Task: estimate the HSE06 hybrid DFT result for Ti2MoAlN2 (space group Imm2) (at 8 GPa).
Answer: V/N 11.4 A^3/atom

Task: estimate the DD-RSH-CAM result for NaBaLaCl6 (space group P3).
Answer: calculated bandgap energy 7.93 eV

Task: estimate the r2SCAN meta-GGA result for Li2Mg2TlGaO6 (space group C2).
Answer: V/N 9.9 A^3/atom

Task: estimate the r2SCAN meta-GGA result for BaGa4Si3 (space group P4/mmm).
Answer: V/N 20.4 A^3/atom

Task: estimate the r2SCAN+D4 result for trigonal silver dicyanamide (AgC2N3) (+4.5% [0001]/[11-20] shear strain).
Answer: orientationally averaged electronic relative permittivity εr,∞ 3.619 and zero-frequency electronic refractive index (directional average) 1.902

Measurements on Ta2B (I4/mcm) find a density of 15.16 g/cm³ (X-ray).
Task: estimate the r2SCAN meta-GGA result for ditantalum boride (space group R3m).
Answer: mass per unit volume 14.71 g/cm3, average nearest-neighbor distance ⟨dNN⟩ 2.380 Å, unit-cell parameter a 3.014 Å, unit cell dimension c 32.09 Å and mean radius of the first coordination shell around the tantalum site 2.809 Å

Task: estimate the PET-OMat-S+D3(BJ) (machine-learned potential) result for In2Al2P3N (space group Pmm2).
Answer: E_form -0.33 eV/atom

Q: What does DFT-LDA give for Hf2TiSe4Te2 (space group P3m1) (+2.25% [11-20]/[0001] shear strain)?
A: The electronic density of states near the Fermi level (within about 0.2 eV) is 0.271 states/eV per atom.

Task: estimate the DFT (PBEsol) result for BaNiAs (space group P-6m2).
Answer: Debye characteristic temperature from elastic data 251.5 K

Q: What does r2SCAN meta-GGA give for InGa2AlAs4 (space group P-42m)?
A: The mass per unit volume is 4.996 g/cm3, the average nearest-neighbor distance ⟨dNN⟩ is 2.487 Å, the unit-cell parameter a is 5.774 Å, the unit cell dimension c is 5.790 Å and the avg. distance from As to its 4 NNs is 2.504 Å.

Q: What does DFT (PBEsol) give for NaNSe3 (space group R-3c)?
A: The E_form is 0.21 eV/atom.

Task: estimate the MEAM (force field) result for MnFe (space group Cmmm).
Answer: frequency of the lowest Γ-point optical mode (negative values denote imaginary frequencies) 84.60 cm^-1